DFT results

Crystal & Symmetry & System & Method & Remark & Result \\
\hline
TlCaSbBr2Cl4 & C2, #5 & +1.5% uniaxial strain along [001] & PBEsol & - & strain energy 0.205 meV atom⁻¹; uniaxial stress (+ tensile, − compressive) 0.132 GPa \\
indium gallium arsenide InGa2As3 & Imm2, #44 & - & HSE06 & - & calculated E_g 0.94 eV \\
Zr4GeSi & I422 & -4.5% biaxial strain in the (100) plane & MS-B86bl & - & near-Fermi-level density of states (DOS, window half-width ≈ 0.2 eV) 0.449 states/eV per atom; strain energy 71.71 meV atom⁻¹; half-trace of the in-plane stress tensor (compression negative) -13.68 GPa \\
Zn-Sn-Bi compound ZnSnBi2 & I-42d, #122 & +1.5% uniaxial strain along [001] & r²SCAN & - & average Poisson strain -0.530 % \\
yttrium gallium hydride YGaH6 & R-3m, #166 & -1% biaxial strain in the (0001) plane & PBEsol & - & mean atomic volume 8.1 Å³/atom \\
scandium indium sulfide Sc2In2S & R-3m, #166 & -1.5% uniaxial strain along [11-20] & r²SCAN & - & mean atomic volume 22.4 Å³/atom \\
Ga5P2As2Sb & R3m, #160 & at 6 GPa & PBEsol & - & mean atomic volume 21.1 Å³/atom \\
vanadium iron fluoride VFeF6 & R-3, #148 & +2% biaxial strain in the (0001) plane & r²SCAN & - & mean atomic volume 13.0 Å³/atom \\
Ga2SiTe & I-42d & - & DD-RSH-CAM & - & calculated smallest valence-to-conduction band gap at the same k-point 1.500 eV \\
ordered Ta0.5Nb0.5C & P-6, #174 & - & HSE06 & doubtful: it includes the strain energy of another functional's geometry & ΔE_f -0.15 eV atom⁻¹ \\
Ni-Ag-Ga-Al compound NiAgGaAl & F-43m, #216 & on the lattice of NiCuGaAl & r²SCAN & - & magnetic moment per atom 0.00 μB per atom \\
calcium aluminum zirconium oxide CaAl2ZrO6 & R3, #146 & - & r²SCAN & - & hole conductivity effective mass (directional harmonic mean) 1.791 mₑ \\
La-Au-Zn compound LaAu2Zn2 & I4/mmm, #139 & +0.5% uniaxial strain along [001] & vdW-DF-cx & - & mean atomic volume 20.5 Å³/atom \\
Na3TaSeS3 & Cm & - & HSE06 & - & calculated E_g 3.49 eV \\
Ba2Ag2S2Se & C2/m & +1.5% biaxial strain in the (001) plane & DSH & - & calculated E_g 2.54 eV \\
Ta-Ni-Cu compound TaNi2Cu & I4/mmm, #139 & on the lattice of HfNi2Cu & r²SCAN & - & near-Fermi-level density of states (DOS, window half-width ≈ 0.2 eV) 0.832 states/eV per atom; average electron speed at the Fermi level 1.668 10⁵ m/s; maximum local spin moment 0.000 μ_B; Drude plasma energy ħω_p averaged over directions 2.473 eV; unscreened plasma energy in the basal plane 2.641 eV; free-carrier plasma energy in the c direction 2.098 eV \\